Relaxed structures from a DFT study of interstitial O near the interface of SiO2 on Si(111)

They can include metastable forms and reference structures, such as a clean host or a free molecule. Learned potentials proposed many of the starting structures, and made any amorphous part.

A periodic cell (H6O86Si182, charge -2), relaxed in HSE06:
274
Lattice="11.5491 0 0 0 13.3358 0 -0.2515 0.7446 30.4363" pbc="T T T"
Si 7.574 0.208 0.617
Si 9.551 3.633 0.603
Si 11.439 0.267 0.742
Si 1.976 3.442 0.726
Si 0.012 6.872 0.726
Si 3.771 6.926 0.677
Si 1.862 10.269 0.746
Si 5.618 10.312 0.697
Si 9.622 10.288 0.678
Si 3.789 0.385 0.796
Si 5.696 3.607 0.803
Si 7.755 6.89 0.795
Si 7.623 9.184 1.342
Si 7.651 2.457 1.4
Si 11.476 2.506 1.446
Si 1.912 5.72 1.449
Si 5.73 5.859 1.456
Si 3.762 9.134 1.519
Si 11.5 9.119 1.49
Si 1.858 12.513 1.461
Si 5.67 12.504 1.511
Si 9.517 12.489 1.481
Si 9.634 5.791 1.58
Si 3.843 2.507 1.743
Si 7.634 9.169 3.74
Si 7.65 2.471 3.785
Si 11.488 2.494 3.822
Si 1.894 5.772 3.822
Si 5.72 5.838 3.818
Si 11.486 9.135 3.837
Si 1.858 12.498 3.825
Si 9.537 12.492 3.832
Si 9.626 5.785 3.903
Si 3.784 9.141 3.861
Si 5.695 12.493 3.862
Si 3.804 2.495 4.032
Si 9.562 1.378 4.613
Si 7.646 4.702 4.589
Si 1.858 8.008 4.608
Si 9.542 8.041 4.602
Si 5.731 8.056 4.61
Si 3.767 11.374 4.634
Si 7.624 11.363 4.613
Si 11.473 11.374 4.596
Si 1.839 1.368 4.662
Si 5.748 1.365 4.671
Si -0.018 4.686 4.676
Si 3.817 4.738 4.687
Si 7.635 4.711 6.947
Si 1.839 1.369 7.015
Si 5.726 1.367 7.013
Si 9.553 1.382 6.971
Si -0.042 4.702 7.015
Si 3.796 4.725 7.023
Si 1.857 8.028 6.961
Si 9.548 8.05 6.968
Si 5.718 8.055 6.971
Si 3.771 11.379 6.992
Si 7.63 11.371 6.97
Si 11.47 11.381 6.954
Si 1.833 10.254 7.741
Si 3.778 0.266 7.788
Si 7.642 0.251 7.774
Si 11.456 0.256 7.778
Si 1.871 3.595 7.798
Si 5.726 3.6 7.763
Si 9.553 3.606 7.752
Si 3.787 6.948 7.771
Si 7.628 6.93 7.765
Si 11.478 6.938 7.764
Si 5.703 10.274 7.77
Si 9.554 10.27 7.766
Si 7.627 0.257 10.122
Si 11.443 0.261 10.132
Si 1.86 3.602 10.143
Si 5.728 3.603 10.105
Si 9.545 3.616 10.103
Si -0.066 6.945 10.122
Si 3.779 6.941 10.116
Si 7.621 6.938 10.128
Si 1.821 10.254 10.094
Si 5.7 10.281 10.127
Si 9.553 10.281 10.127
Si 3.769 0.273 10.153
Si 3.804 2.52 10.904
Si 7.641 2.477 10.896
Si 11.454 2.497 10.885
Si 1.859 5.827 10.918
Si 5.688 5.813 10.908
Si 9.557 5.84 10.898
Si 3.757 9.168 10.87
Si 7.631 9.17 10.903
Si 11.454 9.155 10.945
Si 1.82 12.47 10.88
Si 5.7 12.501 10.936
Si 9.523 12.492 10.959
Si -0.1 2.502 13.229
Si 7.648 2.476 13.246
Si 3.815 2.554 13.249
Si 9.566 5.851 13.248
Si 3.744 9.172 13.204
Si 1.794 12.46 13.222
Si 1.863 5.832 13.279
Si 5.675 5.807 13.264
Si 7.632 9.175 13.256
Si 11.434 9.152 13.319
Si 5.688 12.513 13.301
Si 9.489 12.506 13.329
Si 1.871 1.389 13.83
Si 7.646 4.709 13.949
Si 5.682 8.06 13.92
Si -0.072 4.716 14.034
Si 1.848 8.055 14.049
Si 3.736 11.384 13.994
Si 5.709 1.423 14.07
Si 9.556 1.403 14.132
Si 9.5 8.039 14.144
Si 11.395 11.383 14.091
Si 3.755 4.744 14.188
Si 7.574 11.362 14.152
Si 1.905 1.371 16.108
Si 5.676 8.07 16.225
Si 7.666 4.688 16.263
Si 3.682 11.383 16.326
Si 5.707 1.451 16.43
Si -0.048 4.731 16.384
Si 1.855 8.068 16.397
Si 9.577 1.428 16.531
Si 9.466 7.984 16.544
Si 7.509 11.335 16.548
Si 11.303 11.371 16.458
Si 3.748 4.771 16.628
Si 3.767 13.612 17.024
Si 1.796 3.472 17.145
Si 7.439 6.836 17.137
Si 1.718 10.308 17.09
Si 0.049 13.636 17.05
Si 5.774 3.704 17.214
Si -0.056 6.947 17.177
Si 5.5 10.199 17.197
Si 7.595 13.613 17.18
Si 9.581 3.706 17.26
Si 3.837 7.101 17.286
Si 9.398 10.181 17.395
H 3.675 13.618 18.502
O 0.57 0.459 18.609
O 1.527 3 18.716
O 6.937 6.548 18.688
O 1.596 10.354 18.714
O 6.084 4.008 18.81
O 5.152 9.952 18.779
O 7.44 13.66 18.805
O 9.668 3.947 18.892
O 4.144 7.518 18.85
O 9.318 9.983 19.027
Si 1.177 1.642 19.536
Si 0.182 6.84 19.51
Si 6.542 5.313 19.69
Si 4.568 8.811 19.823
H 1.249 5.873 19.853
O 10.29 6.272 20.059
O 0.597 8.314 20.077
Si 1.611 9.591 20.136
Si 9.495 4.86 20.241
Si 8.018 13.213 20.234
O 2.482 1.113 20.305
O 9.555 13.683 20.33
O 7.856 11.623 20.415
O 7.913 5.02 20.49
O 3.132 9.224 20.46
O 0.051 1.917 20.643
Si 8.786 10.292 20.555
O 5.343 5.593 20.721
O 5.593 8.628 20.99
O 1.121 10.653 21.23
O 8.044 9.078 21.263
O 7.269 0.702 21.362
Si 10.632 0.869 21.409
O 10.07 10.7 21.431
O 4.728 1.118 21.481
O 10.063 4.157 21.551
Si 3.178 1.4 21.727
O -0.12 12.904 21.912
Si -0.12 11.29 22.022
O 2.932 2.933 22.203
Si 5.304 6.006 22.311
Si 6.784 8.716 22.318
Si 6.041 0.834 22.369
O 6.467 7.061 22.54
O 10.049 1.765 22.629
O 1.28 6.791 22.59
O 3.864 6.623 22.765
O 6.165 10.21 22.83
Si 10.486 3.327 22.858
O 2.582 13.781 22.896
O 0.52 3.43 23.027
H 0.474 7.117 22.991
O 5.54 4.621 23.122
O 5.849 12.811 23.171
O 6.349 2.101 23.292
Si 2.046 3.41 23.487
Si 2.498 6.394 23.59
O 0.023 10.893 23.561
O 7.656 8.579 23.819
Si 6.088 11.386 23.9
O 2.482 4.84 24.017
Si 6.047 3.457 24.096
O 9.857 3.938 24.192
Si 2.195 0.745 24.449
O 2.261 2.338 24.675
O 8.644 6.233 24.689
O 0.677 13.645 24.711
O 7.385 3.881 24.867
O 4.805 11.172 24.859
O 7.361 11.634 24.897
H 9.799 13.091 24.913
O 2.299 7.181 24.989
Si 7.627 7.502 25.005
Si 0.706 10.613 24.983
O 2.283 10.927 24.999
Si 8.756 4.69 25.102
O 4.937 3.064 25.214
O 6.165 6.742 25.334
O 0.539 9.056 25.295
O 3.239 13.313 25.408
Si 3.524 11.73 25.629
Si 11.05 13.064 25.664
Si 1.435 7.978 26.089
O -0.013 11.568 26.066
O 8.024 8.213 26.383
Si 7.562 11.924 26.471
O 9.153 4.556 26.666
Si 5.029 3.248 26.817
Si 5.679 6.278 26.806
O 7.56 13.51 26.829
O 0.376 7.142 26.979
O 8.966 11.307 26.969
O 10.903 13.954 26.992
O 5.689 4.685 27.052
O 4.18 6.794 27.138
O 2.428 8.678 27.162
O 3.753 11.509 27.22
O 6.362 11.28 27.31
O 5.904 2.079 27.5
O 3.588 3.201 27.529
Si 7.265 1.331 27.909
O 8.462 2.387 27.926
O 10.937 3.098 27.923
O 6.627 6.865 27.928
O 9.49 7.005 27.934
O 10.645 9.376 27.872
O 1.547 1.681 27.988
Si 9.425 3.669 27.969
Si 3.713 8.096 27.952
O 4.853 9.231 27.958
Si 5.006 10.831 28
Si -0.052 1.597 28.105
Si 8.003 7.746 28.053
Si 10.872 7.762 28.057
Si 9.333 10.292 28.173
O 8.091 9.35 28.537
Si 2.69 2.572 28.691
O 7.158 0.753 29.426
O 9.243 4.417 29.396
O 11.083 0.996 29.543
O -0.051 7.547 29.542
O 3.367 7.709 29.481
O 9.602 11.205 29.499
O 5.045 11.295 29.541
O 3.538 1.548 29.633
O 2.019 3.771 29.58
H 1.624 10.991 29.692
H 5.287 4.293 29.761
O 7.949 7.31 29.752

A periodic cell (H6O86Si182, charge +1, net moment 1 μB), relaxed in HSE06:
274
Lattice="11.5491 0 0 0 13.3358 0 -0.2515 0.7446 30.4363" pbc="T T T"
Si 9.517 3.602 0.546
Si 7.59 0.187 0.64
Si 11.392 0.247 0.697
Si 1.934 3.424 0.729
Si 0.009 6.872 0.733
Si 9.544 10.214 0.66
Si 1.831 10.263 0.741
Si 5.576 10.31 0.68
Si 3.745 0.365 0.798
Si 5.65 3.584 0.826
Si 7.601 6.842 0.845
Si 3.713 6.963 0.801
Si 7.629 2.449 1.397
Si 11.436 2.485 1.429
Si 7.557 9.15 1.374
Si 1.878 5.694 1.497
Si 9.592 5.784 1.484
Si 11.47 9.117 1.482
Si 9.508 12.434 1.477
Si 1.815 12.506 1.453
Si 5.654 12.505 1.494
Si 5.639 5.811 1.569
Si 3.731 9.171 1.582
Si 3.802 2.485 1.755
Si 7.633 2.469 3.78
Si 11.455 2.487 3.806
Si 9.57 5.795 3.835
Si 11.459 9.134 3.832
Si 7.597 9.152 3.764
Si 1.826 12.495 3.819
Si 5.676 12.492 3.848
Si 9.526 12.466 3.828
Si 1.856 5.766 3.853
Si 5.67 5.821 3.901
Si 3.76 9.165 3.907
Si 3.774 2.483 4.04
Si 9.544 1.362 4.604
Si 7.629 4.696 4.597
Si 11.476 4.689 4.648
Si 1.835 8.012 4.616
Si 9.523 8.036 4.596
Si 5.701 8.055 4.645
Si 7.604 11.36 4.61
Si 11.461 11.366 4.611
Si 1.809 1.363 4.661
Si 5.735 1.364 4.665
Si 3.771 4.719 4.726
Si 3.749 11.398 4.651
Si 1.826 1.367 7.012
Si 5.725 1.369 7.005
Si 9.549 1.373 6.964
Si 3.778 4.719 7.048
Si 7.635 4.713 6.954
Si 11.479 4.706 6.992
Si 1.847 8.031 6.965
Si 9.54 8.043 6.964
Si 5.71 8.056 6.994
Si 3.765 11.391 7.002
Si 7.623 11.367 6.966
Si 11.466 11.375 6.965
Si 7.643 0.249 7.769
Si 3.78 0.28 7.786
Si 11.454 0.252 7.785
Si 1.848 3.597 7.787
Si 5.727 3.602 7.763
Si 9.55 3.599 7.751
Si 7.627 6.933 7.777
Si 11.474 6.937 7.76
Si 3.78 6.95 7.778
Si 1.837 10.257 7.751
Si 5.701 10.28 7.777
Si 9.551 10.266 7.765
Si 3.789 0.286 10.144
Si 7.64 0.259 10.116
Si 11.458 0.26 10.138
Si 1.859 3.608 10.128
Si 5.741 3.611 10.103
Si 9.559 3.615 10.097
Si -0.055 6.947 10.114
Si 3.789 6.946 10.12
Si 7.633 6.947 10.139
Si 1.838 10.257 10.101
Si 5.713 10.285 10.129
Si 9.562 10.279 10.126
Si -0.077 2.499 10.883
Si 3.813 2.535 10.889
Si 7.659 2.482 10.887
Si 1.874 5.832 10.912
Si 5.704 5.822 10.913
Si 9.576 5.842 10.889
Si -0.078 9.156 10.941
Si 3.778 9.173 10.877
Si 7.644 9.181 10.92
Si 1.854 12.48 10.871
Si 5.72 12.504 10.932
Si 9.538 12.493 10.957
Si -0.063 2.511 13.22
Si 7.681 2.485 13.23
Si 3.833 2.57 13.23
Si 9.6 5.854 13.232
Si 3.78 9.177 13.212
Si 1.858 12.474 13.207
Si 1.894 5.836 13.268
Si 5.704 5.818 13.269
Si -0.084 9.154 13.313
Si 7.657 9.195 13.278
Si 5.725 12.515 13.292
Si 9.52 12.51 13.325
Si 1.908 1.398 13.838
Si 7.684 4.72 13.938
Si 5.717 8.069 13.946
Si 5.735 1.434 14.02
Si -0.032 4.726 14.026
Si 1.886 8.059 14.043
Si -0.084 11.405 14.036
Si 3.791 11.385 14.015
Si 9.598 1.412 14.106
Si 9.532 8.038 14.132
Si 3.789 4.754 14.187
Si 7.609 11.387 14.191
Si 1.96 1.385 16.12
Si 7.719 4.696 16.249
Si 5.717 8.075 16.259
Si 5.734 1.461 16.358
Si 0.01 4.749 16.371
Si 1.9 8.067 16.389
Si -0.119 11.417 16.378
Si 3.769 11.379 16.356
Si 9.638 1.447 16.489
Si 9.502 7.989 16.523
Si 3.794 4.77 16.627
Si 7.574 11.385 16.609
Si 3.83 13.618 17.022
Si 1.803 10.306 17.083
Si 0.107 13.669 17.065
Si 1.845 3.484 17.162
Si 5.829 3.691 17.171
Si 9.648 3.717 17.233
Si 7.479 6.831 17.162
Si -0.013 6.965 17.172
Si 9.557 10.236 17.241
Si 7.638 13.71 17.162
Si 3.875 7.09 17.298
Si 5.588 10.192 17.268
H 3.779 13.643 18.501
O 0.569 0.499 18.645
O 1.566 3.017 18.733
O 6.952 6.508 18.709
O 1.687 10.322 18.709
O 7.466 0.676 18.772
O 6.163 3.933 18.774
O 9.758 3.943 18.866
O 4.149 7.48 18.896
O 5.252 9.888 18.869
O 9.729 10.11 18.879
Si 0.217 6.848 19.503
Si 1.251 1.654 19.56
Si 6.604 5.222 19.666
Si 4.563 8.76 19.842
H 1.264 5.864 19.854
O 10.309 6.296 20.04
O 8.113 11.83 19.971
O 0.654 8.306 20.11
Si 1.647 9.595 20.144
Si 8.086 13.426 20.129
Si 9.57 4.851 20.208
O 9.579 0.635 20.339
O 2.604 1.108 20.251
Si 8.986 10.509 20.253
O 7.98 4.957 20.466
O 3.176 9.236 20.522
O 5.378 5.437 20.703
O 7.948 9.383 20.718
O 0.223 1.922 20.767
O 5.585 8.507 21.092
O 1.119 10.69 21.193
O 10.048 10.721 21.428
O 7.228 13.857 21.386
Si 10.686 0.949 21.462
O 10.191 4.167 21.508
O 4.789 1.403 21.586
Si 3.191 1.458 21.71
Si 6.832 9.223 21.868
O 11.364 12.906 21.943
Si -0.119 11.295 22.015
O 2.713 2.941 22.153
Si 5.227 5.533 22.316
Si 6.071 0.897 22.408
O 1.405 6.733 22.615
O 6.369 10.604 22.57
O 10.088 1.822 22.69
O 6.65 6.119 22.77
O 3.959 6.442 22.763
O 2.647 13.752 22.833
Si 10.466 3.397 22.888
O 5.171 4.093 23.041
H 0.605 7.093 22.997
O 7.568 8.443 23.096
O 0.445 3.522 23.304
O 5.648 12.964 23.276
O 6.638 2.01 23.415
O 0.028 10.804 23.532
Si 2.01 3.377 23.551
Si 2.591 6.297 23.633
Si 7.215 7.097 23.889
Si 6.08 11.539 23.852
O 9.661 4.08 24.088
O 2.546 4.765 24.108
Si 6.012 3.289 24.156
Si 2.268 0.665 24.398
O 2.332 2.252 24.662
O 8.441 6.375 24.664
O 4.844 11.028 24.746
O 0.753 13.557 24.68
O 7.356 11.703 24.848
H 9.869 13.011 24.844
O 7.214 4.078 24.86
O 5.956 7.537 24.887
Si 0.743 10.534 24.944
O 2.321 10.83 24.915
O 2.387 7.1 25.029
Si 8.629 4.799 25.069
O 5.011 2.849 25.345
O 5.426 6.242 25.261
O 0.604 8.978 25.3
O 3.315 13.202 25.331
Si 3.569 11.617 25.542
Si 11.107 12.995 25.617
O 0.035 11.493 26.033
Si 1.488 7.892 26.101
Si 7.564 11.935 26.437
O 9.117 4.657 26.604
O 7.593 13.497 26.836
Si 5.016 3.087 26.937
Si 5.641 6.064 26.896
O 8.958 11.243 26.877
O 10.906 13.882 26.943
O 0.36 7.095 26.973
O 3.786 11.386 27.134
O 5.741 4.505 27.239
O 7.018 6.804 27.208
O 2.514 8.522 27.181
O 6.382 11.25 27.271
O 3.538 3.17 27.547
O 5.79 1.887 27.674
O 4.368 6.66 27.656
O 8.31 2.481 27.773
O 10.835 3.051 27.808
O 10.625 9.318 27.81
Si 7.26 1.291 27.936
Si 9.355 3.689 27.876
O 1.477 1.686 27.984
O 4.922 9.175 27.996
Si 5.031 10.785 27.976
Si -0.119 1.57 28.053
O 9.47 6.991 28.082
Si 10.905 7.733 28.075
Si 3.754 8.074 28.107
O 8.04 9.144 28.097
Si 9.28 10.191 28.053
Si 7.962 7.543 28.257
Si 2.618 2.559 28.704
O 9.195 4.406 29.329
O 7.328 14.054 29.444
O 10.986 0.999 29.498
O -0.01 7.558 29.544
O 9.375 10.989 29.453
O 5.049 11.282 29.509
O 3.461 1.532 29.64
O 1.962 3.775 29.577
O 3.273 7.892 29.623
O 7.296 7.236 29.68
H 1.626 10.969 29.688
H 5.237 4.331 29.784

A periodic cell (H6O85Si182), relaxed in r2SCAN:
273
Lattice="11.5491 0 0 0 13.3358 0 -0.2515 0.7446 30.4363" pbc="T T T"
Si 7.57 0.224 0.602
Si 9.531 3.634 0.579
Si 11.443 0.285 0.706
Si 1.952 3.467 0.742
Si 1.848 10.288 0.73
Si 5.609 10.344 0.703
Si 9.593 10.282 0.682
Si 3.777 0.406 0.781
Si 5.662 3.62 0.83
Si 0.041 6.913 0.776
Si 3.76 6.938 0.76
Si 7.61 6.865 0.876
Si 7.629 2.473 1.393
Si 11.453 2.517 1.438
Si 7.593 9.183 1.357
Si 1.849 12.532 1.448
Si 1.901 5.726 1.516
Si 9.608 5.819 1.498
Si 3.748 9.164 1.525
Si 11.488 9.155 1.51
Si 5.662 12.536 1.51
Si 9.512 12.502 1.45
Si 5.655 5.829 1.614
Si 3.81 2.514 1.76
Si 7.626 2.485 3.785
Si 11.457 2.509 3.818
Si 7.606 9.176 3.76
Si 1.838 12.514 3.819
Si 9.521 12.505 3.814
Si 1.863 5.786 3.874
Si 5.672 5.835 3.94
Si 9.574 5.817 3.852
Si 3.76 9.165 3.871
Si 11.465 9.159 3.856
Si 5.674 12.516 3.863
Si 3.775 2.503 4.05
Si 9.535 1.388 4.611
Si 7.628 4.708 4.61
Si 1.836 8.031 4.626
Si 5.698 8.078 4.643
Si 9.519 8.057 4.604
Si 3.746 11.397 4.64
Si 7.603 11.383 4.605
Si 11.453 11.398 4.601
Si 1.807 1.379 4.665
Si 5.724 1.382 4.68
Si 3.764 4.731 4.75
Si 11.474 4.706 4.662
Si 1.81 1.379 7.022
Si 5.704 1.379 7.023
Si 9.528 1.391 6.975
Si 7.62 4.72 6.97
Si 11.464 4.715 7.011
Si 1.832 8.043 6.979
Si 5.692 8.075 7.001
Si 9.523 8.058 6.975
Si 3.748 11.395 6.999
Si 7.608 11.385 6.969
Si 11.447 11.396 6.961
Si 3.759 4.727 7.073
Si 1.811 10.271 7.749
Si 3.754 0.281 7.793
Si 7.618 0.262 7.782
Si 11.429 0.267 7.789
Si 1.825 3.602 7.811
Si 5.705 3.609 7.779
Si 9.528 3.61 7.773
Si 7.604 6.942 7.778
Si 11.451 6.947 7.771
Si 3.76 6.96 7.791
Si 5.681 10.296 7.784
Si 9.529 10.282 7.763
Si 7.603 0.267 10.134
Si 11.418 0.27 10.145
Si 5.706 3.609 10.121
Si 9.521 3.62 10.125
Si 3.755 6.95 10.136
Si 7.598 6.948 10.144
Si 11.456 6.95 10.132
Si 1.8 10.266 10.102
Si 5.679 10.299 10.143
Si 9.528 10.29 10.128
Si 3.747 0.283 10.16
Si 1.825 3.607 10.158
Si 3.778 2.526 10.91
Si 7.615 2.485 10.918
Si 11.427 2.5 10.909
Si 1.832 5.833 10.927
Si 5.668 5.819 10.92
Si 9.531 5.846 10.914
Si 3.736 9.18 10.877
Si 7.608 9.183 10.912
Si 11.429 9.164 10.939
Si 1.798 12.481 10.885
Si 5.677 12.517 10.955
Si 9.497 12.499 10.966
Si 3.726 9.179 13.212
Si 1.777 12.469 13.227
Si 7.623 2.483 13.271
Si 11.426 2.502 13.252
Si 3.793 2.551 13.258
Si 1.837 5.834 13.288
Si 5.657 5.807 13.278
Si 9.541 5.854 13.268
Si 7.611 9.188 13.269
Si 11.412 9.161 13.31
Si 5.666 12.529 13.326
Si 9.465 12.511 13.338
Si 1.85 1.391 13.851
Si 5.664 8.062 13.918
Si -0.096 4.719 14.047
Si 7.624 4.713 13.986
Si 1.822 8.064 14.039
Si 3.714 11.389 14.004
Si 5.687 1.437 14.108
Si 9.528 1.404 14.147
Si 9.483 8.05 14.144
Si 11.378 11.389 14.08
Si 3.732 4.739 14.182
Si 7.55 11.374 14.171
Si 1.884 1.363 16.131
Si 5.66 8.055 16.223
Si 7.655 4.694 16.312
Si 3.665 11.387 16.337
Si -0.069 4.726 16.398
Si 1.825 8.075 16.385
Si 11.298 11.38 16.444
Si 9.549 1.421 16.547
Si 5.688 1.47 16.482
Si 9.458 8.007 16.544
Si 3.719 4.743 16.619
Si 7.49 11.347 16.577
Si 7.448 6.862 17.148
Si 1.701 10.311 17.097
Si 0.018 13.635 17.059
Si 3.751 13.611 17.053
Si 1.766 3.463 17.165
Si -0.076 6.948 17.176
Si 3.794 7.059 17.217
Si 5.482 10.187 17.183
Si 7.569 13.625 17.232
Si 5.751 3.735 17.268
Si 9.573 3.689 17.288
Si 9.404 10.209 17.377
H 3.661 13.584 18.53
O 0.504 13.783 18.635
O 1.494 2.994 18.745
O 6.992 6.628 18.738
O 1.563 10.354 18.731
O 4.077 7.432 18.821
O 5.122 9.899 18.784
O 9.688 3.893 18.935
O 6.023 4.106 18.879
O 7.434 13.686 18.872
O 9.367 10.048 19.034
Si 1.152 1.621 19.541
Si 0.182 6.832 19.497
Si 6.604 5.378 19.714
Si 4.449 8.746 19.72
H 1.28 5.898 19.843
O 10.316 6.241 20.091
O 0.54 8.31 20.109
Si 1.558 9.58 20.142
O 2.467 1.05 20.269
Si 9.537 4.821 20.269
Si 8.032 13.243 20.29
O 9.582 13.661 20.384
O 7.954 5.026 20.525
O 3.084 9.176 20.456
Si 8.826 10.341 20.536
O 7.85 11.64 20.482
O 0.079 1.892 20.707
O 5.505 5.795 20.831
O 5.485 8.492 20.926
O 8.014 9.079 21.176
O 1.113 10.63 21.266
O 4.751 0.999 21.364
O 7.326 0.735 21.459
Si 10.661 0.84 21.468
O 10.056 10.65 21.512
O 10.088 4.132 21.6
Si 3.21 1.325 21.661
Si 6.64 8.826 21.989
O -0.118 12.863 21.988
O 3.018 2.87 22.146
Si -0.118 11.252 22.085
Si 6 0.758 22.351
Si 5.425 6.035 22.42
O 1.469 6.868 22.612
O 10.101 1.742 22.699
O 6.616 7.261 22.787
Si 10.567 3.299 22.886
O 4.037 6.682 22.914
O 6.264 10.104 22.872
O 2.642 13.72 22.858
O 0.607 3.421 23.02
H 0.654 7.224 22.972
O 5.807 4.636 23.109
O 5.822 12.676 23.069
O 6.092 1.992 23.369
Si 2.147 3.361 23.436
Si 2.613 6.376 23.65
O 0.033 10.817 23.616
O 2.632 4.796 23.923
Si 6.136 11.339 23.915
Si 6.07 3.399 24.131
O 9.976 3.912 24.248
Si 2.289 0.698 24.419
O 8.435 6.031 24.468
Si 7.312 7.216 24.485
O 2.376 2.296 24.631
O 7.738 8.669 24.692
O 0.776 13.6 24.714
O 7.483 3.598 24.87
O 4.862 11.062 24.853
O 7.403 11.685 24.863
H 9.894 13.038 24.9
Si 0.76 10.569 25.023
O 2.337 10.889 24.98
Si 8.761 4.567 25.071
O 5.948 6.499 25.121
O 2.355 7.044 25.102
O 4.931 3.296 25.273
O 0.639 9.004 25.35
O 3.356 13.264 25.36
Si 3.586 11.676 25.612
Si 11.135 13.043 25.667
O 0.068 11.546 26.109
Si 1.491 7.904 26.159
Si 7.601 11.926 26.449
O 9.137 4.642 26.645
Si 5.821 6.235 26.72
O 7.611 13.502 26.82
Si 5.104 3.326 26.885
O 9.004 11.272 26.918
O 0.365 7.109 27.025
O 10.963 13.979 26.96
O 5.931 4.692 27.184
O 7.124 7.029 27.201
O 2.521 8.562 27.222
O 3.798 11.455 27.204
O 4.435 6.781 27.31
O 6.413 11.253 27.288
O 5.901 2.046 27.443
O 3.669 3.358 27.606
O 10.682 9.366 27.85
Si 7.282 1.336 27.882
O 1.589 1.802 27.908
O 8.453 2.423 27.851
O 10.929 3.142 27.872
Si 9.415 3.703 27.933
Si 5.06 10.833 28.017
Si -0.008 1.657 28.06
Si 10.946 7.781 28.141
Si 3.817 8.066 28.053
O 4.933 9.225 28.059
Si 9.362 10.271 28.125
O 9.509 7.048 28.202
Si 8.014 7.642 28.362
O 8.119 9.25 28.351
Si 2.71 2.662 28.693
O 7.176 0.774 29.4
O 9.204 4.449 29.359
O 11.141 1.045 29.498
O 9.523 11.139 29.479
O 5.095 11.363 29.534
O 3.532 1.601 29.618
O 1.997 3.833 29.583
O 0.08 7.618 29.589
O 3.419 7.663 29.554
O 7.258 7.221 29.713
H 1.603 10.988 29.673
H 5.237 4.393 29.787
